Calculated properties

Calculations on a free-standing 0.82 nm diameter [10-10] nanowire of Ta2N (P-3m1) (21 atoms per repeat, as Ta14N7, in a competing spin state with moments of up to 0.22 μB that sum to 0.97 μB) with RPBE on rescaled r²SCAN geometries yield an E − E$_{ref}$ per 21-atom cell (ref. = spin state with local moments up to 0.24 μB and a summed moment of 0.48 μB) of 0.014 eV.